DFT results

LaO8Ta2Y (space group #5); MACE-MPA-0 (machine-learned potential) (remark: without LO-TO splitting); highest zone-center phonon: 774 cm-1
C3Nb3W (space group #160); DFT (PBEsol) (remark: without LO-TO splitting); highest zone-center phonon: 684 cm-1